Crystal & Case & Theory & d(Ru–C) [Å] \\
\hline
gaseous RuMe & name: methylruthenium & ωB97X-D3(BJ) & 2.034 \\